DFT results

Compound & Symmetry & Case & Theory & Result & expt. \\
\hline
Ga2LuAlO6 & R3 & +2% uniaxial strain along [0001] & PBE & mean transverse strain -0.377 % & - \\
orthorhombic AlCEuRe$_2$ & Cmcm & - & PBE+U & lattice constant a 4.196 Å; lattice constant b 10.59 Å; lattice constant c 7.630 Å & - \\
monoclinic Ga$_5$InP$_6$ & Cm & - & PBE & hole mass (harmonic mean over directions) 0.212 m_e & - \\
tetragonal Ba$_2$NbO$_6$Sc & P4/mmm & +3% biaxial strain in the (001) plane & PBE & hole mass (harmonic mean over directions) 1.689 m_e; energy relative to the unstrained cell 23.08 meV/atom; mean in-plane stress, positive in tension 8.121 GPa & - \\
WReSSe3 & P3m1 & - & PBEsol & density of states within about 0.2 eV of the Fermi level 0.571 states/eV per atom; spin polarisation near the Fermi level 10.65 %; largest spin moment on one atom 0.249 μB & - \\
TaSiC2 & P3m1 & +0.5% biaxial strain in the (10-10) plane & PBE & lattice constant c 22.26 Å; density 7.735 g/cm³; mean distance to the nearest neighbour 1.976 Å; shortest distance from C to its first shell of neighbours 1.935 Å; longest distance from C to its first shell of neighbours 2.192 Å; strain normal to the (10-10) plane -0.296 % & - \\
rhombohedral GaInO$_3$ & R$\bar{3}$ & -0.8% uniaxial strain along [1-100] & HSE06 & computed band gap 3.14 eV & unstrained GaInO3 (β-Ga2O3 type, C2/m): band gap 3.3 eV (approximate) \\
rhombohedral MgO$_2$Zn & R$\bar{3}$m & -0.75% biaxial strain in the (0001) plane & PET-OMat-S (machine-learned potential) & volume 9.8 Å³/atom & - \\
Si3Ge2Sn & P3m1 & +0.5% uniaxial strain along [0001] & PBEsol & density of states within about 0.2 eV of the Fermi level 0.086 states/eV per atom & - \\
rhombohedral AgCu$_3$Pt & R3m & - & PBE & volume 14.1 Å³/atom & - \\
rhombohedral MoS$_8$Sn$_3$ & R$\bar{3}$m & +1.2% biaxial strain in the (0001) plane & r2SCAN & lattice constant a 7.486 Å; lattice constant c 17.59 Å; density 4.134 g/cm³; mean distance to the nearest neighbour 2.502 Å; shortest distance from Sn to its first shell of neighbours 2.594 Å; longest distance from Sn to its first shell of neighbours 2.613 Å & - \\
hexagonal AlC$_2$Nb$_3$ & P6$_3$/mmc & - & LDA & density of states within about 0.4 eV of the Fermi level 0.303 states/eV per atom & - \\